Computed values

crystal & space group & method & mean electron mass [m_e] \\
\hline
InGa5Al2As8 & C2 & r²SCAN+rVV10 & 0.08 \\